Crystal; Space group; Theory; Result
LaSiO3F; P-62c; r2SCAN meta-GGA; "elastic shear modulus 47.1 GPa; Young modulus 124 GPa; ν 0.32; ρ 4.93 g/cm³; inverse volume compressibility 113 GPa; universal anisotropy index (5G_V/G_R + K_V/K_R − 6) 0.18"
Hf4TiZn; P4/mmm; r2SCAN meta-GGA; "DOS(E_F) (with SOC) 0.87 per eV per atom; spin-orbit-corrected cohesive energy E_coh 5.09 eV atom⁻¹"